First-principles data

A neutral zinc-on-magnesium antisite defect (4-fold site) in Al$_{4}$Zn$_{4}$Mg$_{5}$ (P$\bar{1}$) (26-site supercell) was studied in optB88-vdW, where its density of states within about 0.4 eV of the Fermi energy equals 0.382 states/eV per atom.